r²SCAN gives CaY5As4 [R-3m] a calculated density of 4.57 g/cc and an energy of cohesion of 4.82 eV per atom.
r²SCAN predicts that half-Heusler TaFeSb [F-43m] has a calculated density of 11.52 g/cc, a signed distance to the hull of all other phases (positive above) of -55 meV per atom and an energy of cohesion of 5.24 eV per atom.
r²SCAN predicts that Cd2Pb3 [I4/mmm] has a calculated density of 10.22 g/cc, a signed distance to the hull of all other phases (positive above) of 40 meV per atom, an energy of cohesion of 2.08 eV per atom and a N(E_F) of 0.44 per eV per atom.
r²SCAN gives Ba2CuRhN2 [C2/c] a calculated density of 5.76 g/cc, an energy of cohesion of 4.26 eV per atom and a N(E_F) of 0.359 per eV per atom.
r2SCAN+rVV10 predicts that CsCu2Br3 [Cmcm] has a calculated density of 4.95 g/cc, a signed distance to the hull of all other phases (positive above) of 1 meV per atom and an energy of cohesion of 3.18 eV per atom.
r²SCAN predicts that TlSnCl3 [R3c] has a calculated density of 4.13 g/cc, a signed distance to the hull of all other phases (positive above) of 35 meV per atom and an energy of cohesion of 2.99 eV per atom.
r2SCAN+rVV10 gives NaInSiO4 [Pnma] a calculated density of 4.57 g/cc, a signed distance to the hull of all other phases (positive above) of -15 meV per atom and an energy of cohesion of 5.34 eV per atom.
As measured, LiAlSi3O8 (phase not stated) has a density of 2.41 g/cm³. r²SCAN gives LiAlSi3O8 [C2] a calculated density of 2.34 g/cc and an energy of cohesion of 6.19 eV per atom.
r2SCAN+rVV10 gives SbOF (antimony(III) oxyfluoride) [P2_12_12_1] a calculated density of 5.34 g/cc, a signed distance to the hull of all other phases (positive above) of 28 meV per atom and an energy of cohesion of 4.09 eV per atom.
r²SCAN gives Ir2ZnAl [Fm-3m] a calculated density of 14.73 g/cc, a signed distance to the hull of all other phases (positive above) of 7 meV per atom, an energy of cohesion of 5.49 eV per atom and a N(E_F) of 0.22 per eV per atom.
r²SCAN predicts that B2 CaCd [Pm-3m] has a calculated density of 4.55 g/cc, a signed distance to the hull of all other phases (positive above) of -41 meV per atom, an energy of cohesion of 1.95 eV per atom and a N(E_F) of 0.59 per eV per atom.
r²SCAN gives filled skutterudite LaOs4Sb12 a calculated density of 9.54 g/cc, a signed distance to the hull of all other phases (positive above) of -32 meV per atom, an energy of cohesion of 4.20 eV per atom and a N(E_F) of 0.58 per eV per atom.
r²SCAN predicts that LiMoN2 [R3m] has a calculated density of 5.65 g/cc, an energy of cohesion of 4.82 eV per atom and a N(E_F) of 0.59 per eV per atom.
r2SCAN+rVV10 predicts that TlScTe2 [R-3m] has a calculated density of 6.73 g/cc, a signed distance to the hull of all other phases (positive above) of -50 meV per atom and an energy of cohesion of 3.97 eV per atom.
r²SCAN predicts that ThCoP [I4_1md] has a calculated density of 9.89 g/cc, a signed distance to the hull of all other phases (positive above) of 49 meV per atom, an energy of cohesion of 5.80 eV per atom and a N(E_F) of 0.59 per eV per atom.
r²SCAN gives Sm2CdGe2 [P4/mbm] a calculated density of 7.88 g/cc, a signed distance to the hull of all other phases (positive above) of -48 meV per atom and a N(E_F) of 0.30 per eV per atom.
r2SCAN+rVV10 predicts that Cs2Ag2TiS4 [P4_2/mcm] has a calculated density of 4.46 g/cc, a signed distance to the hull of all other phases (positive above) of -53 meV per atom and an energy of cohesion of 3.99 eV per atom.
In the lab, Y2O3 (Ia-3) shows a cohesive energy of 7.257 eV per atom (heats of formation). In the lab, Y2O3 (cubic, Ia-3) shows a density of 5.03 g/cm³ (theoretical density). r²SCAN gives A-type yttria [P-3m1] a calculated density of 5.54 g/cc, a signed distance to the hull of all other phases (positive above) of 55 meV per atom and an energy of cohesion of 7.17 eV per atom.
r²SCAN predicts that Ra2ScSbO6 [Fm-3m] has a calculated density of 8.23 g/cc, a signed distance to the hull of all other phases (positive above) of -94 meV per atom and an energy of cohesion of 5.51 eV per atom.
Experiment gives Ca3Al2P4 (C2/c) a density of 2.474 g/cm³ (monoclinic, 200 K, calculated from X-ray cell). r²SCAN gives Ca3Al2P4 [C2/c] a calculated density of 2.47 g/cc, a signed distance to the hull of all other phases (positive above) of -35 meV per atom and an energy of cohesion of 4.19 eV per atom.
In experiments on Dy3CuGeSe7 (P63), the density is 7.118 g/cm³ (hexagonal, single crystal, calculated from X-ray cell). r²SCAN predicts that Dy3CuGeSe7 [P6_3] has a calculated density of 6.99 g/cc and a signed distance to the hull of all other phases (positive above) of 7 meV per atom.
When Pb2MoO5 (C2/m) is measured, the density is 7.1 g/cm³ (single crystal). rev-vdW-DF2 predicts that Pb2MoO5 (dilead molybdate) [C2/m] has a calculated density of 6.98 g/cc and a signed distance to the hull of all other phases (positive above) of -2 meV per atom.
PBEsol gives Zr3P2Te [P63/mmc] a calculated density of 6.50 g/cc and a N(E_F) of 0.58 per eV per atom.
r²SCAN predicts that BiSbS2I2 [Pm] has a calculated density of 4.81 g/cc, a signed distance to the hull of all other phases (positive above) of 40 meV per atom and an energy of cohesion of 2.60 eV per atom.
PBEsol predicts that Zr3InN [Pm-3m] has a calculated density of 7.49 g/cc and a N(E_F) of 0.79 per eV per atom.
PBEsol predicts that CaAu2 [I4/mmm] has a calculated density of 11.07 g/cc and a N(E_F) of 0.46 per eV per atom.
PBEsol predicts that Lu4S5 [I4/m] has a calculated density of 7.71 g/cc and a N(E_F) of 0.28 per eV per atom.
r²SCAN gives AgCd(NO2)3 [R3] a calculated density of 4.02 g/cc, a signed distance to the hull of all other phases (positive above) of 160 meV per atom and an energy of cohesion of 3.53 eV per atom.
r²SCAN predicts that NaBiSb2Te2 [P3m1] has a calculated density of 6.35 g/cc, a signed distance to the hull of all other phases (positive above) of 67 meV per atom, an energy of cohesion of 2.53 eV per atom and a N(E_F) of 0.07 per eV per atom.
r2SCAN+rVV10 predicts that CdSc2Se4 [Fd-3m] has a calculated density of 4.86 g/cc, a signed distance to the hull of all other phases (positive above) of -3 meV per atom and an energy of cohesion of 4.56 eV per atom.
PBEsol predicts that Heusler LuPd2In [Fm-3m] has a calculated density of 11.54 g/cc and a N(E_F) of 0.46 per eV per atom.
r²SCAN predicts that cubic sodium tetraselenophosphate has a calculated density of 3.54 g/cc, a signed distance to the hull of all other phases (positive above) of -21 meV per atom and an energy of cohesion of 3.00 eV per atom.